DFT results

| Compound | Space group | Case | Theory | ⟨ε⊥⟩ [%] |
|---|---|---|---|---|
| MgCdZnO3 | P3m1 | +1.5% uniaxial strain along [0001] | DFT-PBE | -0.450 |